Computed values

| Crystal | Space group | Case | Functional | Remark | Result |
|---|---|---|---|---|---|
| trigonal BaPtBiO6 | P312 | neutral O monovacancy (V_O), periodic cell with 27 atoms | optB86b-vdW | - | D(E) averaged from about 0.4 eV below to about 0.4 eV above E_F 0.525 states/eV per atom |
| tetragonal SrCu4Sn2 | I4/mcm | Ca substitutional on Sr (Ca_Sr), 1 out of 4 | DFT (PBEsol) | - | D(E) averaged from about 0.4 eV below to about 0.4 eV above E_F 0.287 states/eV per atom |
| tetragonal Ba2Au4AlGe3 | P-4m2 | - | HSE06 hybrid DFT | - | D(E) averaged from about 0.4 eV below to about 0.4 eV above E_F 0.370 states/eV per atom; Hill shear modulus 35.46 GPa; Young's modulus E in the Hill approximation 91.02 GPa; second-order elastic constant C11 124.3 GPa; second-order elastic constant C12 30.01 GPa; second-order elastic constant C13 54.72 GPa |
| tetragonal NiCu2Si | I-4m2 | - | DFT-LDA | - | D(E) averaged from about 0.4 eV below to about 0.4 eV above E_F 0.427 states/eV per atom |
| monoclinic LaRhSi2 | C2/c | K substitutional on La (K_La), 1 out of 8 | HSE06 hybrid DFT | - | D(E) averaged from about 0.4 eV below to about 0.4 eV above E_F 0.389 states/eV per atom |
| Zr3Co4Ge4 | C2/m | Fe substituting for Co, 1 in 12 | DFT (PBEsol) | doubtful: it relaxed to a cell whose proportions differ from the given one's by over 8% | D(E) averaged from about 0.4 eV below to about 0.4 eV above E_F 0.764 states/eV per atom; spin polarization around the Fermi energy -5.77 %; net magnetic moment of the simulation cell (spin only) 1.581 μB; largest atomic spin magnetic moment 1.008 μB |
| monoclinic Y4AgSeS2 | P2/m | - | HSE06 hybrid DFT | - | D(E) averaged from about 0.4 eV below to about 0.4 eV above E_F 0.450 states/eV per atom |
| cubic MgRuIrSn | F-43m | neutral Ru monovacancy (V_Ru), periodic cell with 32 atoms | MS1 | - | D(E) averaged from about 0.4 eV below to about 0.4 eV above E_F 0.440 states/eV per atom |
| orthorhombic ScGe2 | Cmcm | Ga substitutional on Ge (Ga_Ge) (next to 2 Ge and 6 Sc), 1 out of 36 | DFT (PBEsol) | - | D(E) averaged from about 0.4 eV below to about 0.4 eV above E_F 0.436 states/eV per atom |
| Zr2ZnPd8Ag | I4mm | far pair | GAM | - | D(E) averaged from about 0.4 eV below to about 0.4 eV above E_F 0.219 states/eV per atom |
| cubic Co8MnAl3Ga4 | Pm-3m | - | HSE06 hybrid DFT | - | D(E) averaged from about 0.4 eV below to about 0.4 eV above E_F 0.390 states/eV per atom; spin polarization around the Fermi energy -27.88 %; largest atomic spin magnetic moment 3.681 μB |
| cubic Co4InSe8 | F-43m | - | HSE06 hybrid DFT | - | D(E) averaged from about 0.4 eV below to about 0.4 eV above E_F 0.313 states/eV per atom |